Calculated properties

When fcc platinum is calculated with DFT-PBEsol, the bulk modulus is 293 GPa. Measurements on Pt (Fm-3m) find a bulk modulus of 278 GPa (compressibility).